Compound, Space group, System, Method, Bulk modulus [GPa]
TiMoTaC3, P3m1, -, MACE-MPA-0 (machine-learned potential), 321
Rh6MnTa, P4/mmm, -, MACE-MPA-0 (machine-learned potential), 241
CoCsS2, R3m, keeping the CsIrS2 lattice, PBEsol, 45
Mn3Fe2Ni2, R3m, -, SevenNet-l3i5 (machine-learned potential), 305
Zn3CuBa, Pm-3m, keeping the BaPtZn3 lattice, PBEsol, 36
Al2RuTi2, R3m, -, SevenNet-0 (machine-learned potential), 125
PbRuNbLi, F-43m, -, PET-OMat-S+D3(BJ) (machine-learned potential), 156
AlNi2Mg, P63/mmc, -, MACE-MPA-0 (machine-learned potential), 103
TiHfN, P4/nmm, -, PET-OMat-S (machine-learned potential), 172
MgAg7, Fmmm, -, PBEsol, 108
HgPb3Te4, C2/c, "P1-ordered, unlike-pair fraction 42%", GFN1-xTB (tight binding), 86
Pd3MnHf4, P4/mmm, keeping the Ti4MnPd3 lattice, r2SCAN, 283
HgCaPH, R-3m, -, MACE-MPA-0+D3(BJ) (machine-learned potential), 52
ordered Ta0.25Nb0.75C, Pm-3m, -, LDA, 340
CaZnGe, P63/mmc, -, PBEsol, 55
InScY2N4, Cmmm, -, PBEsol, 177
PbSiOSe2, P212121, -, PBEsol, 34
Zn4S2SeTe, I-42m, -, PET-MAD-S 1.6 (machine-learned potential), 62
C6H18N8O6S2, P-1, -, r2SCAN+D3(BJ), 23
CdAg4Sc5, P4/mmm, -, PBEsol, 88
IrTi2Si2, P4/mbm, -, PBEsol, 195
SnLaO2Br, Fmm2, -, MACE-MPA-0 (machine-learned potential), 53
Cu6Pd2Pt, C2/m, -, EAM (force field), 127
K2Mg2SbBi, P4mm, -, r2SCAN, 24
V3CrP4, Pm, -, PET-OMat-S (machine-learned potential), 167
FeScC2, P4/nmm, -, PBEsol, 211
Co2CaSi2, I4/mmm, -, PBEsol, 124
CoNiZrHf, F-43m, -, PBEsol, 166
ScYAsSb, R3m, -, PBEsol, 77
TiV4C5, R-3m, -, PET-OMat-S (machine-learned potential), 288
VAl3C2P2, P-3m1, -, PET-MAD-S 1.6 (machine-learned potential), 165
PdCu5, P-62m, -, PET-MAD-S 1.6 (machine-learned potential), 133